Calculated properties

## pristine Mo(110), C atom (in CH3; bonded to 3 H, and to 3 Mo of the surface) of reacted SiMe3(NMe2) (split into C4H12NSi (on Mo) and CH3 (on Mo)), surface coverage 0.89 nm⁻²
r2SCAN+rVV10 results
remark: other products may be lower
shortest C–H bond length: 1.11 Å
longest C–H bond length: 1.13 Å
d_min(C_ads–Mo_surf): 2.28 Å
distance from C to the farthest surface Mo atom bonded to it: 2.48 Å
z − z(top heavy atom of the adsorbate-free surface): 1.7 Å

## NiSi [Pnma, No. 62], free-standing 1.28 nm thick (100) film, [001] transport at 300 K, 20 atomic layers, two Si-terminated surfaces with an as-cut outer Si–Ni interlayer distance of 0.87 Å
PBEsol on rescaled r2SCAN geometries results
remark: not checked against measurements
ballistic-limit G/W: 6.37 G₀/nm
Sharvin conductance per unit cross section GSh/A: 0.387 ×10¹⁵ S/m²
area-normalized ballistic conductance relative to bulk: 0.756
σ/σ_bulk in the constant relaxation time approximation with τ = τ_bulk: 0.393

## amorphous SiO2 surface with an OH density of 4.1 nm⁻², reaction O-H* + Ru(PhEt)(Et-chd) → O-Ru(PhEt)(Et-chd·H)* (Ru(PhEt)(Et-chd) = (1-ethyl-1,4-cyclohexadiene)(ethylbenzene)ruthenium) at a full inhibitor layer of bis(dimethylamino)dimethylsilane (bound by SiMe2(NMe2)2 + H* → SiC4H12N* + C2H7N; 2.1 per nm²), less one molecule per cell,, at a gas pressure of 10 Pa, in a 1.45 nm² simulation cell
transition-state theory on r2SCAN+rVV10 results
remark: not checked against measurements; a spectator ligand has slipped on or left its metal; one patch of a glass that a learned potential made; the product can fall back, so it assumes a further step that takes 1 s; the reference layer relaxed to a lower form; the slab has a lower form; with estimated vibrations
log10 of the net turnover frequency in s⁻¹ at 150 °C, neglecting competing reactions: -16.4
log10 of the net turnover frequency in s⁻¹ at 250 °C, neglecting competing reactions: -16.4
log10 of the net turnover frequency in s⁻¹ at 350 °C, neglecting competing reactions: -16.4

## (CH3)2NNH2(ads) → N(CH3)2(ads) + NH2(ads) on N-covered Rh(111), initial N coverage 6.0 atoms nm⁻², slab area 1.01 × 10⁻¹⁴ cm² per cell
harmonic transition-state theory on optB88-vdW//rev-vdW-DF2 results
remark: the same calculation in rev-vdW-DF2 missed its lab check on clean surfaces' barriers; the layer has a lower arrangement that the search missed; the layer rearranges into a higher form than its reference, and a lower one may exist; any barrier to entering the layer is left out
log10 of the reactive uptake coefficient at 300 °C, excluding site blocking by the layer: 0.0

## wurtzite AlN, interstitial lithium (Li_{i}), each chemical potential set to the energy per atom of the pure element
r2SCAN with HSE06 band edges results
remark: a lower state may be missing; not checked against measurements
formation energy with the Fermi level at midgap: 1.33 eV
most stable charge state with the Fermi level at midgap: 1 e

## bare Ru(0001) surface, reaction C4H11OSi* + H2O → SiMe3(OMe) + OH* at a full inhibitor layer of methoxytrimethylsilane (bound by SiMe3(OMe) → SiC4H11O* + ½ H2; 2.5 per nm²), 1.57 nm² of surface per supercell
rev-vdW-DF2//r2SCAN+rVV10 results
remark: r2SCAN+rVV10 missed its lab check on layers' densities and losses; includes a rearrangement of the surface; some of the layer's molecules broke further as it was packed
Ea from the adsorbed state: 0.87 eV

## monoclinic (P21/c) Hf0.5Zr0.5O2 with Mn on 9.38% of the cation sites and compensating vacancies on 4.69% of the O sites, stress-free, one quasi-random Zr15Hf14Mn3O61 cell
r2SCAN+rVV10 results
ECN of Mn: 5.7
mean bond distance of Mn to its bonded neighbours: 2.160 Å
ECN of Hf: 6.5
mean bond distance of Hf to its bonded neighbours: 2.113 Å
ECN of Zr: 6.5
mean bond distance of Zr to its bonded neighbours: 2.134 Å

## formation of SiCl2* and H* from adsorbed SiHCl2 on (010)-oriented ScSi with Sc/Si surface termination (Miller indices for c < a < b)
harmonic transition-state theory on optB88-vdW//rev-vdW-DF2 results
remark: the same calculation in rev-vdW-DF2 missed its lab check on barriers; the path may rise further; only an estimate, as no saddle converged; a reactant or product has no intact minimum; further bonds break past the saddle
log10 of the backward rate constant in site⁻¹ s⁻¹ at 300 °C and unit coverages: 6.6